DFT results

Within r2SCAN with HSE06 band edges, a Ga antisite on the Mg site (Ga_Mg) in ordered inverse spinel magnesium gallate (P4_122) (defect formation energy minimized over growth conditions) (remark: further charges may be stable) is found to have a defect formation energy at mid-gap of -1.34 eV.
The (100) facet of pyroxmangite (manganese metasilicate) (outermost layer O (out of MnO3), subsurface Mn (out of MnO), O (out of MnO), MnO2 (out of MnO3) and Si, from the bulk band edges) was studied in HSE06, where its CBM depth below vacuum equals 2.57 eV.